Task: estimate the DD-RSH-CAM result for Ti(i) in AlIn3As4 in P-43m (an ordered alloy).
Answer: distance from the Ti atom to its nearest neighbour, As (charge +2) 2.59 Å and distance from the Ti atom to its nearest neighbour, Al (charge +1) 2.71 Å

Q: What does HSE06 give for Ti(Ga) in GaAs?
A: The distance from the Ti atom to its nearest neighbour, As (charge +1) is 2.46 Å, the displacement of the Ti atom from the lattice site (charge +1) is 0.11 Å, the distance from the Ti atom to its nearest neighbour, As (charge 0) is 2.50 Å, the displacement of the Ti atom from the lattice site (charge 0) is 0.10 Å, the distance from the Ti atom to its nearest neighbour, As (charge -1) is 2.50 Å and the displacement of the Ti atom from the lattice site (charge -1) is 0.03 Å.

Task: estimate the HSE06 result for Ti(i) in InAs (remark: this charge state isn't settled).
Answer: distance from the Ti atom to its nearest neighbour, As (charge +3) 2.56 Å and distance from the Ti atom to its nearest neighbour, As (charge +2) 2.58 Å

Q: What does HSE06 give for Ti on Ga's site in CuAu-ordered GaAlAs2 in P-4m2 (an ordered alloy)?
A: The distance from the Ti atom to its nearest neighbour, As (charge +1) is 2.47 Å, the displacement of the Ti atom from the lattice site (charge +1) is 0.03 Å, the distance from the Ti atom to its nearest neighbour, As (charge -1) is 2.55 Å and the displacement of the Ti atom from the lattice site (charge -1) is 0.01 Å.